formula, symmetry, case, functional, minimum optical phonon frequency ω_min at the Γ point (imaginary modes negative) [cm-1]
orthorhombic H₂HfS, No. 31, -, MACE-MPA-0 (machine-learned potential), 82.41
SiGe, P3m1, at 4.5 GPa, Tersoff (force field), 71.89